Computed values

Calculations on the Cl–O antisite pair in MnCl2·H2O (#62) (charge: 0) with r²SCAN+U+rVV10 (remark: ends as another defect, in which an exchanged atom lies far from the site that it was given) yield an energy to exchange two nearby atoms of 1.26 eV. Calculations on the Mo–W antisite pair in W7MoSe16 (#187) (charge: 0) with r²SCAN+rVV10 yield an energy to exchange two nearby atoms of 0.00 eV. Calculations on the Ag–Cr antisite pair in Ag2Cr2O7 (#2) (charge: 0) with DFT (r2SCAN) yield an energy to exchange two nearby atoms of 3.89 eV. Calculations on the Pb–Th antisite pair in Th5Pb4 (#193) (charge: 0) with DFT (r2SCAN) yield an energy to exchange two nearby atoms of 2.48 eV. Calculations on the Pt–Zn antisite pair in Sr2Pt3ZnSi4 (#115) (charge: 0) with DFT (r2SCAN) yield an energy to exchange two nearby atoms of -0.26 eV. Calculations on the Ca–Ge antisite pair in chalcopyrite CaGeN2 (charge: 0) with DFT (r2SCAN) yield an energy to exchange two nearby atoms of 6.37 eV. Calculations on the Au–In antisite pair in Tb2Au2In (#127) (charge: 0) with DFT (r2SCAN) yield an energy to exchange two nearby atoms of 1.31 eV. Calculations on the Pd–Te antisite pair in Pd5Te (#12) (charge: 0) with DFT (r2SCAN) yield an energy to exchange two nearby atoms of 0.78 eV. With DFT (r2SCAN), we obtain for Cr and Mg on each other's sites in Mg15Cr (P-6m2) (charge: 0) an energy to exchange two nearby atoms of -0.12 eV. Calculations on the O–Se antisite pair in Se2O5 (#14) (charge: 0) with r²SCAN+rVV10 (remark: ends as another defect, in which an exchanged atom lies far from the site that it was given) yield an energy to exchange two nearby atoms of 3.43 eV. Calculations on the Ag–Bi antisite pair in Ag3BiSe4 (#12) (charge: 0) with DFT (r2SCAN) yield an energy to exchange two nearby atoms of 0.50 eV. With DFT (r2SCAN), we obtain for the S–Ti antisite pair in TiS (#187) (charge: 0) (remark: ends as another defect, in which an exchanged atom lies far from the site that it was given) an energy to exchange two nearby atoms of 10.72 eV. With DFT (r2SCAN), we obtain for the Fe–Ge antisite pair in Fe3Ge (#225) (charge: 0) an energy to exchange two nearby atoms of 0.28 eV. Calculations on Ga and In on each other's sites in In3GaO6 (R-3) (charge: 0) with DFT (r2SCAN) yield an energy to exchange two nearby atoms of 0.68 eV. Calculations on the Cu–Ga antisite pair in 2H delafossite CuGaO2 (charge: 0) with DFT (r2SCAN) yield an energy to exchange two nearby atoms of 3.02 eV. Calculations on the Ga–Si antisite pair in Y2Rh4GaSi3 (#115) (charge: 0) with DFT (r2SCAN) yield an energy to exchange two nearby atoms of -0.14 eV. With DFT (r2SCAN), we obtain for the Hf–O antisite pair in orthorhombic-I HfO2 (#61) (charge: 0) (remark: ends as another defect, in which an exchanged atom lies far from the site that it was given) an energy to exchange two nearby atoms of 7.06 eV. With DFT (r2SCAN), we obtain for the Co–Ni antisite pair in Co7NiSi16 (#225) (charge: 0) an energy to exchange two nearby atoms of 0.00 eV. With DFT (r2SCAN), we obtain for Pd and Zn on each other's sites in La2PdZn3 (Pmm2) (charge: 0) an energy to exchange two nearby atoms of 0.04 eV. Calculations on the Ga–Lu antisite pair in Lu3Ga5O12 garnet (charge: 0) with DFT (r2SCAN) yield an energy to exchange two nearby atoms of 2.57 eV. With DFT (r2SCAN), we obtain for the Co–V antisite pair in A15 V3Co (charge: 0) an energy to exchange two nearby atoms of 1.11 eV. With DFT (r2SCAN), we obtain for the Ag–Sn antisite pair in PrAgSn (#186) (charge: 0) an energy to exchange two nearby atoms of 1.74 eV. Calculations on Co and Mn on each other's sites in orthorhombic MnCoSi (Pnma) (charge: 0) with DFT (r2SCAN) yield an energy to exchange two nearby atoms of 1.38 eV. With DFT (r2SCAN), we obtain for the Mo–Ta antisite pair in TaMo2B2 (#127) (charge: 0) an energy to exchange two nearby atoms of -0.13 eV. Calculations on the Ba–O antisite pair in NaCl-type BaO (charge: 0) with DFT (r2SCAN) (remark: ends as another defect, in which an exchanged atom lies far from the site that it was given) yield an energy to exchange two nearby atoms of 9.52 eV. Calculations on the Ni–Sb antisite pair in δ-Ni3Sb (charge: 0) with DFT (r2SCAN) yield an energy to exchange two nearby atoms of 1.99 eV. Calculations on the P–S antisite pair in InPS4 (#82) (charge: 0) with DFT (r2SCAN) yield an energy to exchange two nearby atoms of 4.20 eV. Calculations on the Ga–Ir antisite pair in B2 IrGa (charge: 0) with DFT (r2SCAN) yield an energy to exchange two nearby atoms of 2.38 eV. Calculations on the Ag–Ga antisite pair in Ba2AgGa3Al4 (#115) (charge: 0) with DFT (r2SCAN) yield an energy to exchange two nearby atoms of -0.05 eV. Calculations on Sb and Te on each other's sites in rhombohedral Sb2Te3 (R-3m) (charge: 0) with r²SCAN+rVV10 yield an energy to exchange two nearby atoms of 1.00 eV. Calculations on the O–Sn antisite pair in Sn5O6 (#14) (charge: 0) with r²SCAN+rVV10 (remark: ends as another defect, in which an exchanged atom lies far from the site that it was given) yield an energy to exchange two nearby atoms of 6.66 eV. Calculations on S and Se on each other's sites in 3R-MoSeS (R3m) (charge: 0) with r²SCAN+rVV10 yield an energy to exchange two nearby atoms of -0.06 eV.